Calculated properties

ωB97M-V//ωB97X-D3(BJ) gives dissociative electron ionisation of an isolated CHF₂O molecule into COF₂⁺, atomic hydrogen and 2 outgoing electrons (parent molecule: difluoromethoxy radical) (remark: not checked against measurements) a thermochemical onset at 0 K of 13.02 eV. r²SCAN-D4//ωB97X-D3(BJ) gives the gas-phase dissociation TiF2(NMe2)2 → TiF(NMe2)2 + F (remark: not checked against measurements) a bond dissociation energy (BDE) at 0 K of 6.29 eV. optB88-vdW//rev-vdW-DF2 gives the reaction Cu(CH3)* + H* → Cu* + CH4* on Cu(111) (remark: this method puts whole depositions too far uphill) a reaction energy with each species adsorbed separately of -0.64 eV. r2SCAN meta-GGA gives H at a vacancy trap on the N sublattice of TaN (P-6m2) (H with 6 Ta and 2 N neighbors) (remark: rough, from a coarse k-mesh) a relaxation volume of 0.7 Å3. r²SCAN+rVV10 gives the reaction O-H* + Ru(acac)3 → O-Ru(acac)2* + Hacac (Ru(acac)3 = tris(acetylacetonato)ruthenium) at a full inhibitor layer of bis(dimethylamino)dimethylsilane (bound by SiMe2(NMe2)2 + H* → SiC4H12N* + C2H7N; 0.7 per nm²) on model SiOCH: methylated a-SiO₂, 2.8 Si-CH₃ nm⁻², 1.4 OH nm⁻² (1.45 nm² surface unit cell) (remark: not checked against measurements; one patch of a glass that a learned potential made; the slab may have a lower form) a transition-state level, with the zero of energy at the separated reactants of 1.46 eV, a ΔE_rxn (separated reactants → adsorbed products) of 1.00 eV and an overall reaction energy, separated reactants to separated products of 1.52 eV. r2SCAN meta-GGA gives an O atom (of a hydroxyl; neighbours Zn at 2.03 Å (which has 4 O), Zn at 2.05 Å (4 O), Zn at 2.10 Å (4 O); H at 1.003 Å; 1.0 Å from the defect) at interstitial H (charge -1; as a hydroxyl; nearest metals Zn at 2.5 Å, Zn at 2.5 Å, Zn at 2.5 Å, Zn at 2.6 Å and Zn at 3.1 Å) in amorphous In-Ga-Zn-O (In:Ga:Zn = 1:1:4) (remark: such values missed their lab check; a learned potential made the glass; metals trap two of the electrons, and in HSE06 such forms are almost never as stable as charge +1) a ¹⁷O QCC (C_Q) of -3.96 MHz and a quadrupolar asymmetry of 0.48. harmonic transition-state theory on r²SCAN+rVV10//rev-vdW-DF2 gives splitting of CH₃NH₂* into CH₃* + NH₂* on the mixed aluminum/cobalt-terminated CoAl(110) surface (remark: the same calculation in rev-vdW-DF2 missed its lab check on barriers; the slab's lower magnetic state isn't used) a lg(k_fwd/s⁻¹) at 200 °C of -8.9, a lg(k_fwd/s⁻¹) at 300 °C of -4.9, a lg(k_fwd/s⁻¹) at 400 °C of -2.2, a log10 kb (s⁻¹ per site, unit coverages) at 300 °C of -10.8 and a common logarithm of the reaction probability per molecule striking the surface from the gas at 300 °C of -11.2. harmonic transition-state theory on rev-vdW-DF2 gives the surface reaction AlH₂(hfac)(ads) → AlH₂(ads) + hfac(ads) on Ru(0001) (hfac: hexafluoroacetylacetonate) (remark: this method missed its lab check on barriers) a lg(k_fwd/s⁻¹) at 200 °C of 1.0, a lg(k_fwd/s⁻¹) at 300 °C of 3.1, a lg(k_fwd/s⁻¹) at 400 °C of 4.6, a log10 kb (s⁻¹ per site, unit coverages) at 300 °C of 10.4 and a common logarithm of the reaction probability per molecule striking the surface from the gas at 300 °C of 0.0. ωB97X-D3(BJ) predicts that the reactant complex of the gas-phase reaction Hf(CH3)2Cp2 + SiF(OH)(OSiH3)2 → Hf(OSiF(OSiH3)2)(CH3)Cp2 + CH4 (singlet; second reactant: a molecular model of a silanol beside a fluoride; surface modeled: silica) has a Hf-C internuclear distance for the bond broken in going from reactants to products of 2.28 Å, a Mayer bond order of the Hf–C bond broken in the reaction of 0.99, a H-O internuclear distance for the bond broken in going from reactants to products of 0.97 Å, a Mayer bond order of the H–O bond broken in the reaction of 0.86, a d(Hf–O) for the bond formed by the reaction of 3.93 Å and a Hf–O Mayer BO (bond made in the reaction) of 0.03. RPBE predicts that the Σ = 3 (111) symmetric tilt boundary about [1-10] in bcc molybdenum decorated with interstitial carbon (carbon at an areal density of one atom per 0.17 nm² of interface, tensile loading normal to the interface at 0 K, no transverse strain allowed, 30-site bicrystal with a minimum width of 4.5 Å and interfaces 14 Å apart) (remark: not checked against measurements; a rearranged structure's, as it gave way in part first, so it may depend much on the loading steps; usually a few % past an instability) has a theoretical tensile strength from the maximum of the normal stress–strain curve of 33.8 GPa. HSE06 hybrid DFT predicts that Co incorporated on the Ga sublattice in GaN (-1 charge state with 3 unpaired e⁻) has a smallest eigenvalue of the on-site force-constant matrix of Co of 12.6 eV/Å², an on-site force constant of Co along the intermediate principal axis of 13.1 eV/Å² and a maximum principal value of the onsite force-constant tensor Φii of the cobalt atom of 13.1 eV/Å². HISS predicts that the C-S pair (Cᵢ–S_Si) in Si (total magnetization (μB): 1 for q = +1, 0 for q = 0) (remark: the same atoms are lower as another defect; this method missed its lab check) has a (0/+) level relative to the valence band maximum of 0.36 eV and a donor ionization energy (0/+) of 1.06 eV. rev-vdW-DF2 gives Hf(NH3)CpCl adsorbed on Hf/N-terminated HfN(100) (remark: the program warned about an electronic state) a longest C-C bond length in the adsorbate of 1.47 Å, an adsorbate Hf–Cl bond length of 2.59 Å and an adsorbate Hf–N bond length of 2.42 Å. optB88-vdW//PBE0-D3(BJ) gives the gas-phase reaction Zr(N(CH3)2)4 → ZrH(N(CH3)2)3 + CH3NCH2 (remark: the same calculation in ωB97M-V missed its lab check on main-group barriers; the saddle lies below the separated products) an enthalpy barrier at 298 K for one step of 157.5 kJ mol⁻¹. LDA on r²SCAN+rVV10 geometries predicts that a freestanding (001)-oriented ZrO₂ thin film 6 cation layers thick, cut from the ferroelectric orthorhombic Pca2_1 phase (c as polar axis, both surfaces F-substituted, each with 1 × (2 F for one O) per 27 Å², P+ and P− faces as cut) (remark: not checked against measurements; the film left that phase as it relaxed, and what it became depends on the search; rough, as the bare film leaves this phase) has an energy of the exchange reaction between the bare film and HF, evolving H₂O, per O replaced by 2 F (negative if exothermic) of -3.380 eV. ωB97M-V//ωB97X-D3(BJ) gives the gas-phase ion-pair formation e⁻ + InH3(PMe3) → InH2(PMe3)⁺ + H⁻ + e⁻ (remark: not checked against measurements) a thermochemical onset at 0 K of 7.61 eV. HSE06 ΔSCF on r²SCAN+rVV10 geometries gives a surface O atom (bonded to H and 2 Hf; 0.1 Å above the adsorbate-free surface's top heavy atom) beside reacted HCOOH (split into CHO2 (on Hf) and H (on O)) on bare (-111) surface of monoclinic HfO₂ (0.76 nm⁻² coverage) (remark: its lab check passed, but had no case like this; other products may be lower) an O 1s core-level binding energy (CLBE, from the surface's pre-adsorption vacuum level, aligned to one measured peak) of 537.09 eV and a ΔBE(O 1s) vs. the substrate peak of 1.61 eV. r2SCAN meta-GGA gives N at an interstitial site in ZnO a net atomic charge of N from Bader analysis, defect charge state +1 of -0.19 e and a net atomic charge of N from Bader analysis, defect charge state 0 of -0.51 e. r²SCAN+rVV10 predicts that the reaction Si-CH3 + HF → Si-F + CH4 of one molecule with one Si-CH3 bond in hydrogenated a-SiC containing 42 atom % H (Si₄₀C₄₄H₆₀ supercell) (at one 1.85 Å bond picked for a low transition state, with the attacked Si bonded to 4 C, and the leaving C to 3 H and 1 Si at angles of 105°, 111° and 116° to the bond, in the product) (remark: the glass is a bond-switching model) has a r(Si_attacked–F_molecule) of 1.63 Å. ωB97X-D3(BJ) predicts that gaseous WCp2H⁻ (singlet, anion of: bis(cyclopentadienyl)hydridotungsten) has a ZPE correction of 4.738 eV. BEEF-vdW + harmonic transition-state theory on rescaled rev-vdW-DF2 geometries and vibrations predicts that oxygen ingress at the Ni/Si-terminated (111) face of NiSi (axes b < a < c, the most weakly bound atom of an adsorbed layer of 5.2 O atoms/nm² (4 per cell), with the others left on the surface, from its most stable site up to 2.15 Å deep to that 2.15 to 4.3 Å deep) (remark: not checked against measurements; the layer reconstructs the surface, and other reconstructions may be lower; a lower route may have been missed) has a log10 k (k in s⁻¹) at 200 °C of -6.0, a log10 k (k in s⁻¹) at 300 °C of -2.6 and a log10 k (k in s⁻¹) at 400 °C of -0.2. r2SCAN meta-GGA predicts that an O atom (neighbours Ga at 1.87 Å (which has 4 O), Zn at 2.13 Å (4 O), In at 2.27 Å (5 O), In at 2.53 Å (4 O); 1.94 Å from the defect) at an O vacancy (charge +1; the missing O was bonded to 2 In and 1 Zn; nearest metals In at 2.0 Å, In at 2.1 Å, Zn at 2.1 Å, Ga at 2.9 Å and Zn at 3.4 Å) in amorphous InGaZnO₄ generated with a cooling rate of 3 K/ps (remark: a learned potential made the glass; this form is never the stable one in HSE06) has a s contribution to the local spin moment in the PAW sphere of 0.008 electrons and a p-electron spin moment of the atom within its PAW sphere of 0.031 electrons. r²SCAN + a Boltzmann size-effect model predicts that gamma-TiCu (P4/nmm) ((110) top surface, current along [1-10], single crystal with fully diffuse surfaces) (remark: not checked against measurements; its bulk resistivity comes from a calculation that missed its lab check) has a resistivity of a 5 nm wide square wire at 295 K of 30.4 μΩ·cm, a resistivity of a 10 nm wide square wire at 295 K of 23.3 μΩ·cm and a resistivity of a 20 nm wide square wire at 295 K of 19.6 μΩ·cm. r2SCAN meta-GGA predicts that vanadium incorporated on the Co sublattice in FeSi-type CoSi (remark: not checked against measurements) has a minimum principal component of the elastic dipole tensor (positive = expansive) of 10.3 eV, an intermediate principal elastic dipole component (sign convention: positive = expansive) of 10.3 eV and a P1 (elastic dipole principal values ordered P1 ≥ P2 ≥ P3, positive for dilatation of the crystal) of 14.2 eV. scalar-relativistic r²SCAN predicts that a single gas-phase pair of neutral Ar and Rb atoms (lowest state found, referenced to the free atoms) (remark: not checked against measurements) has a pair potential V(r) at r = 0.5 Å of 1267.3 eV, a pair potential V(r) at r = 0.6 Å of 727.8 eV, a pair potential V(r) at r = 0.7 Å of 458.3 eV, a pair potential V(r) at r = 0.8 Å of 304.5 eV, a pair potential V(r) at r = 0.9 Å of 206.3 eV and a pair potential V(r) at r = 1 Å of 139.9 eV. binary-encounter-Bethe (BEB) theory on Hartree-Fock orbitals with an ωB97M-V threshold gives gaseous SiEt(NMe2)3 (name: tris(dimethylamino)(ethyl)silane) (remark: not checked against measurements) a kiz (Maxwellian, Te = 2 eV) of 9e-16 m³/s, a kiz (Maxwellian, Te = 3 eV) of 6.2e-15 m³/s, a kiz (Maxwellian, Te = 5 eV) of 3.9e-14 m³/s and a kiz (Maxwellian, Te = 10 eV) of 2.1e-13 m³/s. DFT (PBEsol) predicts that the bcc W Σ3[1-10](33-2)/(-1 -1 14) ATGB (remark: the same calculation in r2SCAN missed its lab check) has a GB energy of 1.574 J/m^2. rev-vdW-DF2 predicts that CH₃CNCH₃/RhAl(110) with mixed Al/Rh termination has a d(C_ads–Rh_surf), shortest of 2.03 Å, a d(N_ads–Al_surf), shortest of 1.97 Å, a d(N_ads–Rh_surf), shortest of 2.37 Å, a C-C bond length of the adsorbed species of 1.50 Å and a length of the longest C-N bond within the adsorbed species of 1.47 Å. rev-vdW-DF2 predicts that dissociation of adsorbed SiICH₃ into SiCH₃* and I* on Si-terminated NbSi₂(10-12) (remark: this method missed its lab check) has an activation energy from the adsorbed reactant of 0.02 eV. transition-state theory on rev-vdW-DF2//r²SCAN+rVV10 gives the reaction O-H* + GaMe3 → O-GaMe2* + CH4 (first ligand exchange) on hydroxylated rutile SnO2(110), with 4.7 terminal OH and 4.7 bridging OH per nm² (1.29 nm² cell) (remark: r2SCAN+rVV10 missed its lab check on barriers; a higher saddle may lie on the way; sensitive to the slab's thickness) a log rate (base 10, s⁻¹ per free site) with the gas at 1 Torr as the initial state, at 100 °C of 3.4, a log rate (base 10, s⁻¹ per free site) with the gas at 1 Torr as the initial state, at 200 °C of 2.7, a log rate (base 10, s⁻¹ per free site) with the gas at 1 Torr as the initial state, at 300 °C of 2.2, a log rate (base 10, s⁻¹ per free site) with the gas at 1 Torr as the initial state, at 400 °C of 1.9, a log10(k/s⁻¹) from the adsorbed state at 100 °C of 8.5 and a log10(k/s⁻¹) from the adsorbed state at 200 °C of 9.3. HSE06 on r²SCAN+rVV10 geometries predicts that layered hexagonal (held flat) GaN with Mg on 4.17% of the cation sites and Si on 4.17% of the cation sites (stress-free, one quasi-random Ga44Mg2Si2N48 cell) (remark: not checked against measurements) has a valence-band-edge shift from the wurtzite phase, referenced to the anions of 0.50 eV and a conduction-band offset relative to the wurtzite phase, aligned at the anions of -0.03 eV. HSE06 on r²SCAN geometries predicts that a hydroxyl's O at interstitial H (charge -1; with two electrons trapped on metals) in amorphous In-Zn oxide (In:Zn = 1:3) (remark: such values missed their lab check; a learned potential made the glass; most sites may ionize in a larger cell; some sites include a lasting rearrangement of the glass; most sites are probably less stable than at charge +1) has an average magnitude of C_Q = e²qQ/h for ¹⁷O across 16 sites of 4.81 MHz, a smallest absolute ¹⁷O NQCC (C_Q) of 16 oxygen sites of 2.01 MHz, a maximum magnitude of the ¹⁷O quadrupolar coupling constant C_Q over 16 sites of 6.96 MHz, a spread (1 s.d.) in the absolute value of the nuclear quadrupole coupling constant C_Q of ¹⁷O among 16 sites of 1.34 MHz, a mean abs(C_Q) of ¹⁷O bonded to 1 In and 2 Zn (8 sites) of 4.68 MHz and a size of the quadrupole coupling C_Q of ¹⁷O (mean over the 3 sites where it's bonded to 3 Zn) of 4.49 MHz.